We ran PBEsol+D3(BJ) on Sn substituting for Bi in SrBiNO5 (No. 1) (1 in every 4 substituted) and found that its net spin magnetic moment per cell is 1 Bohr magnetons and its max. atomic spin moment m_s is 0.493 Bohr magnetons. When Gd substituting for Sr in tetragonal strontium titanium oxide (1 in every 8 substituted) is calculated with HSE06 (remark: doubtful), the net spin magnetic moment per cell is 6.5 Bohr magnetons and the max. atomic spin moment m_s is 6.850 Bohr magnetons.